compound; symmetry; theory; result
Tl2SnO3; Pnma; r2SCAN; average volume per atom 21.9 Å³ per atom
Sr2TeCl2; P-3m1; Boltzmann equation in r2SCAN+rVV10; "wave-like tunneling fraction of the lattice thermal conductivity at 300 K from r2SCAN with van der Waals corrections 4.00 %; ratio of maximum to minimum directional lattice thermal conductivity at 300 K from the Boltzmann transport equation with the r2SCAN functional 1.13; minimum over directions of the lattice thermal conductivity κl at 300 K from r2SCAN Boltzmann transport 2.77 W/mK; mean relative phonon linewidth at 300 K (dispersion-corrected r2SCAN) 2.2 %; average lattice thermal conductivity at 300 K from the Boltzmann transport equation with r2SCAN 2.89 W/mK"